The initial uptake of bis(acetylacetonato)dicarbonylruthenium with no inhibitor on clean C54 TiSi₂(001) versus amorphous SiO₂ with 4.1 OH groups per nm² (precursor at 10 Pa) was studied in transition-state theory on r2SCAN+rVV10 (no better than guessing on published processes) (remark: this method missed its lab check on sticking probabilities; first steps on ideal surfaces, not a film's selectivity; one patch of a glass that a learned potential made; the limits are for a further step that takes 1 s or no time; the slab has a lower form; this approach missed its lab check on selectivity; uptake on SiO2 is rough; uptake on TiSi2(001) may be too high), where its lower limit of log10 of the uptake rate on TiSi2(001) over that on SiO2 (150 °C) equals 5.9 and its upper limit of log10 of the uptake rate on TiSi2(001) over that on SiO2 (150 °C) equals 11.0.